Computed values

[DFT (r2SCAN)] Ca₂MgV₂O₈ [R3̄m] (remark: doubtful: the cell and its end members may not have kept one structure): mixing energy relative to Ca₃V₂O₈ and Mg₃V₂O₈ in the R3̄m structure = 60.58 meV atom⁻¹